Calculated properties

Calculations on La2Ag4MgIn (space group P4/mmm) with r²SCAN+rVV10 (remark: doubtful: it includes the strain energy of another functional's geometry) yield an E_f of -0.32 eV/atom.
With mBJ, we obtain for RbLaSn2O6 (space group I-42m) an effective mass of electrons of 0.35 m₀.
With PBE, we obtain for NiSi (space group Pmmn) (under biaxial strain of +2.4% in the (001) plane) an electronic density of states near the Fermi level (within about 0.2 eV) of 0.299 states/eV per atom, a ⟨vF⟩ of 5.587 10⁵ m/s, a total energy per atom referenced to zero strain of 12.25 meV atom⁻¹ and an average in-plane stress (σxx + σyy)/2 (tensile > 0) of 6.864 GPa.
With PBE, we obtain for ordered PbSe0.125Te0.875 (space group C2/m) (+1.6% strain along the [010] axis, no transverse cell relaxation) (remark: doubtful) a directional harmonic mean hole mass ⟨1/mh*⟩⁻¹ of 0.137 m₀.
With PBEsol+D3(BJ), we obtain for LuGaO3 (space group P6_3/mmc) (under biaxial strain of +1% in the (0001) plane) a calculated energy band gap of 2.31 eV.
Calculations on ordered In0.75Al0.25N (space group R3m) with LDA yield a calculated min. direct gap of 0.160 eV.
Calculations on BaSnHf2O6 (space group Pmm2) with PBE yield a calculated energy band gap of 3.23 eV.
With HSE06@PBE, we obtain for ordered AlSb0.75P0.25 (space group P-43m) (+2% strain applied along the [111] axis) a calculated min. direct gap of 1.470 eV.